Calculated properties

gaseous Rh(iPr-amd)(CO)2⁻, doublet, anion of: dicarbonyl(N,N'-diisopropylacetamidinato)rhodium by ωB97X-D3(BJ) => θ_N-Rh-N 59 deg